FeIr₄ (I4/m, tetragonal), (121) surface, FeIr₄ termination above FeIr₄ by r²SCAN -> moment within spheres of topmost atoms (Fe) 3.40 μB
lithium ytterbium oxide (I4₁/amd, tetragonal), (103) surface, Li termination above O and O by r²SCAN -> moment within spheres of topmost atoms (Yb) 0.90 μB
Ca₅CuO₆ (C2/m, monoclinic), (131) surface, Ca₅CuO₆ termination above Ca₅CuO₆ by r²SCAN -> moment within spheres of topmost atoms (Cu) 0.61 μB
Mg4W2O9 (C2/c), (100) surface, ending in Mg2O over 2 O and W2O2 by r²SCAN+U -> moment within spheres of topmost atoms (W) 0.39 μB
ferric fluoride (Pm3̄m, cubic), (110) surface, half a plane of FeF termination above 2 F by r²SCAN+U -> moment within spheres of topmost atoms (Fe) 3.82 μB
EuSn (Cmcm), (010) surface, ending in Eu over Sn by r²SCAN -> moment within spheres of topmost atoms (Eu) 6.94 μB
TiV₂Se₄ (C2/m, monoclinic), (201̄) surface, Se termination above VSe by r²SCAN -> moment within spheres of topmost atoms (V) 1.98 μB
HoCo₃Cu₂ (P6/mmm, hexagonal), (101̄1) surface, half a plane of Co termination above Cu by r²SCAN (remark: 4f moments left out) -> moment within spheres of topmost atoms (Co) 1.96 μB